First-principles data

Compound, Symmetry, Functional, Result
NiMg2Ba, Cmcm, DFT-r2SCAN, CIELAB lightness 81; a* value 0.00; b* value -2; chroma C* 2
ordered AuIn0.75Ga0.25, P2/c, DFT-r2SCAN, atomic volume 21 Å³ per atom
RuFeYSi2, I-4m2, DFT-r2SCAN, elastic tensor component C11 231 GPa; elastic tensor component C12 111 GPa; elastic tensor component C13 110 GPa; elastic tensor component C33 208 GPa; elastic tensor component C44 88.7 GPa; elastic tensor component C66 84.3 GPa
KBC4O8, Cmcm, DFT-r2SCAN, E_form -1.5 eV atom⁻¹